Simulation summary

## single Ti atom adsorbed on Cu(110) at a biaxial strain of −1.5%
transition-state theory on RPBE with r2SCAN+rVV10's prefactor results
remark: not checked against measurements
rate per path of hopping in the second easiest direction (25 °C): 1.3e-12 s⁻¹
rate per path of hopping in the second easiest direction (100 °C): 1.1e-07 s⁻¹
rate per path of hopping in the second easiest direction (250 °C): 0.050 s⁻¹
rate per path of hopping in the second easiest direction (400 °C): 67 s⁻¹

## one adsorbed Ga atom on an W(100) substrate
transition-state theory on RPBE with r2SCAN+rVV10's prefactor results
remark: the same calculation in r2SCAN+rVV10 missed its lab check on barriers
rate per path of hopping in the second easiest direction (25 °C): 2.6e-10 s⁻¹
rate per path of hopping in the second easiest direction (100 °C): 7.8e-06 s⁻¹
rate per path of hopping in the second easiest direction (250 °C): 1.0 s⁻¹
rate per path of hopping in the second easiest direction (400 °C): 680 s⁻¹

## one adsorbed Ni atom on an Al(110) substrate
transition-state theory on PBEsol with r2SCAN+rVV10's prefactor results
remark: the same calculation in r2SCAN+rVV10 missed its lab check on barriers; the adatom is metastable, as it's lower once it enters or rearranges the surface
rate per path of hopping in the second easiest direction (25 °C): 8.9e-13 s⁻¹
rate per path of hopping in the second easiest direction (100 °C): 7.8e-08 s⁻¹
rate per path of hopping in the second easiest direction (250 °C): 0.033 s⁻¹
rate per path of hopping in the second easiest direction (400 °C): 44 s⁻¹

## isolated In adatom on H-terminated Si(100)-(2×1) (one H per dimer atom)
transition-state theory on PBEsol with r2SCAN+rVV10's prefactor results
remark: the same calculation in r2SCAN+rVV10 missed its lab check on barriers
rate per path of hopping in the second easiest direction (25 °C): 11000 s⁻¹
rate per path of hopping in the second easiest direction (100 °C): 390000 s⁻¹
rate per path of hopping in the second easiest direction (250 °C): 2.4e+07 s⁻¹
rate per path of hopping in the second easiest direction (400 °C): 2.4e+08 s⁻¹

## Co single adatom on wurtzite-structure ZnO (10-10), no adsorbates
transition-state theory on rev-vdW-DF2 with r2SCAN+rVV10's prefactor results
remark: the same calculation in r2SCAN+rVV10 missed its lab check on barriers; the search for paths was incomplete; a saddle lies slightly off the traced path; functionals disagree on its spin
rate per path of hopping in the second easiest direction (25 °C): 5e-16 s⁻¹
rate per path of hopping in the second easiest direction (100 °C): 2.1e-10 s⁻¹
rate per path of hopping in the second easiest direction (250 °C): 0.00053 s⁻¹
rate per path of hopping in the second easiest direction (400 °C): 1.9 s⁻¹